Simulation summary

With ωB97M-V//ωB97X-D3(BJ), we obtain for gaseous Ti(OMe)2 (name: dimethoxotitanium) a Ti 4s share of the extra electron's orbital in the relaxed anion of 61 %, a Ti 3d share of the extra electron's orbital in the relaxed anion of 29 %, a share of the extra electron's orbital in the relaxed anion that lies outside the free atoms' occupied shells of 8 % and a root-mean-square radius of the extra electron's orbital in the relaxed anion of 2.5 Å.